Simulation summary

DFT (r2SCAN) gives F3 P1 Sn3 in #161 a crystallographic density D_x of 5.04 g/cm3, an energy above the convex hull of competing phases of 207 meV atom⁻¹ and an E_coh of 3.60 eV/atom. hybrid DFT (HSE06) predicts that B2 F2 O4 Zr1 in #42 (remark: without LO-TO splitting) has a highest Γ-point phonon frequency of 1466 1/cm. DFT-LDA gives RaHCl in P4/nmm a TD-DFT optical penetration depth δ_p at λ = 30.4 nm of 151.2 nm, a TD-DFT optical penetration depth δ_p at λ = 58.4 nm of 8.5 nm, a TDDFT reflectance at 30.4 nm of 0.28 %, a TDDFT reflectance at 58.4 nm of 14.9 % and a ratio of the absorption depth at 30.4 nm to that at 58.4 nm of 17.8. r²SCAN+D4 predicts that Bi1 Ce1 I1 O6 in #29 has a formation energy per atom of -1.80 eV/atom. HSE06 with spin-orbit coupling predicts that Cd1 P1 Sb1 Sr2 in #36 has a difference between the direct and fundamental band gaps (HSE06+SOC) of 0.00 eV and a SOC-induced band gap narrowing (HSE06) of 0.06 eV. DFT (r2SCAN) gives pyrite-type MgSe2 in #205 a crystallographic density D_x of 4.46 g/cm3, an energy above the convex hull of competing phases of -12 meV atom⁻¹ and an E_coh of 3.25 eV/atom. DFT (PBE) gives Li4 Se1 Tl1 in #63 a formation energy per atom of -0.72 eV/atom. DFT (r2SCAN) predicts that Hf3Mo3Ge2As in P-62m (remark: the magnetic order is undecided) has a magnetic moment per atom of 0.09 μ_B/atom. r²SCAN with independent particles and HSE06's gap, at 589 nm gives Br1 F3 in #36 a birefringence at 589 nm (if below the direct band gap) of 0.529 and a refractive index at 589 nm (for photon energies below the direct gap) of 1.74. a constant relaxation time in r²SCAN with spin-orbit coupling gives As2 Se3 in #166 (temperature: 600, doping: 20) a constant-relaxation-time thermoelectric power for 10²⁰ electrons/cm³ at 600 K of -163 μV/K and a CRTA Seebeck coefficient α at a p-type carrier density of 10²⁰ cm⁻³ and 600 K of 222 μV/K. G₀W₀@r²SCAN, before the exciton predicts that CsGaSe2-mC16 in C2/c has a calculated fundamental gap from G0W0 without electron–hole interaction of 4.35 eV. r²SCAN+rVV10 gives Cl2 H1 Rb1 in #58 a formation energy per atom of -1.46 eV/atom. DFT (r2SCAN) predicts that In1 Th3 in #221 has a crystallographic density D_x of 11.06 g/cm3, an energy above the convex hull of competing phases of -12 meV atom⁻¹, an E_coh of 5.28 eV/atom and an electronic density of states at the Fermi level N(E_F) of 0.97 per eV per atom. isotropic Eliashberg theory in PBEsol predicts that Al2 Li1 in #139 has a superconducting critical temperature T_c from the isotropic Eliashberg equations of 0.9 K. r²SCAN+rVV10 predicts that B1 Rb1 S3 Tl2 in #4 has a cell volume per atom of 25.9 Å3/atom. DFT (PBEsol) predicts that CaRhHgH in P-6m2 has a smallest principal value of the phonon-limited resistivity tensor at 300 K of 11.72 micro-ohm cm, a maximum-to-minimum directional resistivity ratio of 1.06, a phonon contribution to the electrical resistivity at 77 K (Ziman formula) of 1.79 micro-ohm cm, a phonon-limited TCR at 300 K of 0.40 % per K, a Drude scattering time τ at 300 K of 17.1 fs and an unscreened plasma energy ħω_p calculated with the PBEsol functional of 4.90 eV. DFT (r2SCAN) gives L21 YPd2Sn a flat-surface absorptance averaged over the solar spectrum of 44 %, a localized surface plasmon resonance quality factor −ε_1/ε_2 at 633 nm of 0.42, an optical reflectance for 633 nm light of 57 %, a visible light transmittance of a film 10 nm thick of 42 %, a reflectivity difference ΔR between polarisations at λ = 633 nm of 0 points and a plasma frequency anisotropy ω_p,mid/ω_p,max along the principal axes of 1. DFT (r2SCAN) predicts that C3 Ge1 Si2 in #36 has a cell volume per atom of 10.8 Å3/atom. DFT (r2SCAN) gives ScO(CO2)(OH) in #12 a cell volume per atom of 12.9 Å3/atom. r²SCAN+rVV10 gives Rb1 Se6 Th2 in #71 a flat-surface absorptance averaged over the solar spectrum of 64 %, a localized surface plasmon resonance quality factor −ε_1/ε_2 at 633 nm of 0.00 and an optical reflectance for 633 nm light of 33 %. PBEsol, quasi-harmonic to first order gives YRu2B2 in I4/mmm an orientationally averaged linear TEC α at T = 300 K (GGA-PBEsol) of 5.1 ppm/°C, a mean linear CTE (300–1000 K, PBEsol) of 4.9 ppm/°C, a PBEsol Grüneisen parameter γ at 300 K of 0.60 and an isochoric thermal pressure coefficient at 300 K calculated with the PBEsol functional of 1.46 MPa/K. PBEsol, from the optical spectrum predicts that MgZnGa in P63mc (wavelength: 300, thickness: 10) has an ω_p,intra of 8.06 eV. anisotropic Eliashberg theory in PBEsol gives Au1 In1 Zr2 in #139 a critical temperature within the anisotropic Migdal–Eliashberg formalism of 1.7 K. DFT (r2SCAN) gives TlCa2AsTe4 in Cm a magnetic moment per atom of 0.00 μ_B/atom.